Calculated properties

Calculations on monoclinic ordered Zn₀.₅Cd₀.₂₅Hg₀.₂₅Te₀.₅Se₀.₅ in C2 with SevenNet-0+D3(BJ) (machine-learned potential) yield a bulk elastic modulus of 49 GPa.